Task: estimate the DFT (PBE) result for In$_2$WO$_4$ (space group C2/c).
Answer: density ρ 4.04 g/cm3 and cohesive energy per atom 5.25 eV atom⁻¹